DFT results

According to r2SCAN meta-GGA, the (100) surface plane of Ti3Pt in Pm-3n (Ti2Pt termination above Ti) has a work function of 4.3 eV.
According to r2SCAN meta-GGA, the (10-10) surface plane of Pt2In3 in P-3m1 (a half-occupied layer of In termination above PtIn) has a work function of 4.3 eV.
According to r2SCAN meta-GGA, the (10-10) surface plane of hexagonal Laves phase TaFe2 (Ta2Fe termination above 2 Fe) has a work function of 4.4 eV.
According to r2SCAN meta-GGA, the (100) surface plane of Y3Au2In in P4/mmm (a half-occupied layer of Au2In termination above 3 Y) has a work function of 3.9 eV.
According to r2SCAN meta-GGA, the (100) surface plane of Cu5Cr2O10 in P-1 (Cu termination above O) has a work function of 5.5 eV.
According to r2SCAN meta-GGA, the (101) surface plane of Th2AlH4 in I4/mcm (a half-occupied layer of H termination above Th) has a work function of 3.0 eV.
At the r2SCAN meta-GGA level, the (001) surface plane of Zr3Si in P42/n (Zr termination above Zr and ZrSi) shows a work function of 3.2 eV.
According to r2SCAN meta-GGA, the (101) surface plane of LaCoSi3 in I4mm (La termination above Si) has a work function of 1.9 eV.
According to r2SCAN meta-GGA, the (001) surface of Sc2Ti2N3 in C2/m (ending in Ti over N) has a work function of 3.8 eV.
According to r2SCAN meta-GGA, the (111) surface plane of Co3Ga in Fm-3m (Co termination above Co and Co) has a work function of 4.4 eV.
According to r2SCAN meta-GGA, the (100) surface plane of GdReB4 in Pbam (B (out of GdReB2) termination above B, GdReB (out of GdReB2) and B) has a work function of 4.2 eV.
At the r2SCAN meta-GGA level, the (110) surface plane of YCr4C4 in I4/m (Y termination above C) shows a work function of 2.8 eV.